## HZO in P-1, #2, Mn on the Hf site, alloy with an ordered atomic arrangement
HSE06 results
remark: the carriers may be the host's own; a charge may not be stable; this method missed its lab check
max. stable charge state q: 3 e

## rhombohedral BTO in R3m, #160, interstitial Zn
HSE06 results
remark: a lower state may be missing; a further charge may be stable; this method missed its lab check
max. stable charge state q: 2 e
q_min (lowest stable charge state): 0.00 e